Computed values

Compound & Symmetry & Case & Functional & Remark & Result \\
\hline
Ni$_2$P$_3$Zr$_2$ & P$\bar{1}$ & - & PBEsol+DMFT & - & largest lasting moment of a d shell in the paramagnet 0.047 μB; largest instantaneous moment of a d shell 0.992 μB \\
Sc6S5 & C2/m & (110) surface, 5.2 Å film & DFT (r2SCAN) & - & mean distance to the nearest neighbour 2.488 Å; distance between the film's outermost nuclei 3.908 Å; shortest distance between two atoms 2.424 Å \\
HfMn & Fd$\bar{3}$m & Ta-on-Hf substitution (Ta$_{\mathrm{Hf}}$), 1 of 12 replaced & DFT (r2SCAN) & doubtful: the cells may be in different spin or electronic states, so their differences needn't come from the stated change & density of states within about 0.4 eV of the Fermi level 0.884 states/eV per atom; net spin moment of the cell 5.193 μB \\
tI32-BaGe$_3$ & - & neutral N interstitial (N$_{\mathrm{i}}$), 32-atom supercell, elemental reference states & SG4 & doubtful: it includes the strain energy of another functional's geometry & defect formation energy 0.89 eV \\
LiNbO$_2$ (lithium niobite) & R3m & Mo-on-Nb substitution (Mo$_{\mathrm{Nb}}$), 1 of 13 replaced & hybrid DFT (HSE06) & - & computed widest gap near the Fermi level 1.610 eV; computed gap between filled and empty levels 0.593 eV; net spin moment of the cell 1 μB; largest spin moment on one atom 0.424 μB \\
B$_2$GeLa$_3$Rh$_9$ & P$\bar{3}$m1 & C-on-B substitution (C$_{\mathrm{B}}$), doped with 25% carbon & hybrid DFT (HSE06) & - & density of states within about 0.4 eV of the Fermi level 0.374 states/eV per atom \\
Nb3Sb2Te5 & I-43m & Pb substituting for Sb, 1 in 8 & r²SCAN+rVV10 & - & net spin moment of the cell 1 μB; largest spin moment on one atom 0.186 μB \\
AgAu$_2$CuSn$_2$ & Immm & (100) surface, film thickness 4.0 Å & PET-OMat-S (machine-learned potential) & - & surface energy 0.62 J/m² \\
B$_3$Ru$_2$ & P6$_3$/mmc & Y-on-Ru substitution (Y$_{\mathrm{Ru}}$), doped with 25% yttrium & DFT (r2SCAN) & - & lattice constant a 2.970 Å; lattice constant c 13.74 Å; mean distance from the doped site to its 7 nearest neighbours 2.625 Å; change in volume per atom 12.04 % \\
HfSi (hafnium monosilicide) & C2/c & - & DFT (PBEsol) & - & bulk modulus 161 GPa \\
CuPd$_{14}$Pt & Amm2 & - & EV93 & - & density of states within about 0.4 eV of the Fermi level 1.666 states/eV per atom \\
GaInPt$_4$Y$_2$ & P$\bar{3}$m1 & - & DFT (LDA) & - & energy of formation -1.02 eV per atom \\
Hf6InGaN & P3m1 & - & rVV10 & - & volume 19.3 Å³ per atom \\
Al$_2$Ca$_2$Se$_5$ & P$\bar{3}$m1 & neutral Se vacancy (V$_{\mathrm{Se}}$) (6-fold site), 36-atom supercell, elemental reference states & rev-vdW-DF2 & - & defect formation energy 4.39 eV \\
TiNi2Sn & Fm-3m & (110) surface, 6.4 Å film & WC & - & density of states within about 0.2 eV of the Fermi level 0.975 states/eV per atom \\
Al$_5$Co$_2$Ir$_2$Pt & P$\bar{1}$ & - & r²SCAN+SOC & - & density of states within about 0.4 eV of the Fermi level 0.358 states/eV per atom \\